First-principles data

Task: estimate the PBEsol + Boltzmann transport result for O-covered fcc Al(111), 16.3 O atoms nm⁻², random deposition followed by annealing (averaged over 2 configurations, surface cell area 111 Å²) (remark: the same calculation in r2SCAN missed its lab check).
Answer: 1 − p, with p the Fuchs specularity parameter (0 for specular reflection) 0.831 and dρ/d(1/t) per surface in the thick-film limit 7.42 μΩ cm nm

Q: What does r²SCAN + Boltzmann transport give for Co-terminated fluorite CoSi2(210) with a flat, clean surface (smallest surface unit cell) (remark: this method missed its lab check on pure metals)?
A: The 1 − p, with p the Fuchs specularity parameter (0 for specular reflection) is 0.735, the surface-scattering contribution to the resistivity–thickness product per surface, thick-film limit, averaged over current directions is 12.57 μΩ cm nm, the one surface's contribution to (ρ − ρ_0)d in a thick film with current along [001] is 12.26 μΩ cm nm, the one surface's contribution to (ρ − ρ_0)d in a thick film with current along [1-20] is 12.89 μΩ cm nm, the diffuse fraction (1 − p) for the unrelaxed atomic positions, 0 for mirror-like reflection is 0.684 and the resistivity size-effect coefficient per surface, Δρ × t, thick-film limit, diffuse limit (p = 0) is 17.10 μΩ cm nm.

Q: What does LAK + Boltzmann transport give for fcc Rh(111) slab with one Al adsorbate atom per surface supercell (surface cell area 100 Å²) (remark: the same calculation in r2SCAN missed its lab check)?
A: The 1 − p, with p the Fuchs specularity parameter (0 for specular reflection) is 0.761, the dρ/d(1/t) per surface in the thick-film limit is 3.94 μΩ cm nm, the diffuse scattering cross section per defect is 10.6 Å² and the ρt (defective) − ρt (clean), scaled to an areal defect density of 1 nm⁻² is 0.55 μΩ cm nm.

Q: What does PBEsol + Boltzmann transport give for CsCl-type IrAl(110) with one Ti adatom per surface cell (surface cell area 101 Å²) (remark: the same calculation in r2SCAN missed its lab check on pure metals; a wider cell would probably scatter more)?
A: The 1 − p, with p the Fuchs specularity parameter (0 for specular reflection) is 0.353, the surface-scattering contribution to the resistivity–thickness product per surface, thick-film limit, averaged over current directions is 14.43 μΩ cm nm, the one surface's contribution to (ρ − ρ_0)d in a thick film with current along [001] is 10.48 μΩ cm nm, the one surface's contribution to (ρ − ρ_0)d in a thick film with current along [1-10] is 18.24 μΩ cm nm, the diffuse scattering cross section per defect is 12.2 Å² and the ρt (defective) − ρt (clean), scaled to an areal defect density of 1 nm⁻² is 4.99 μΩ cm nm.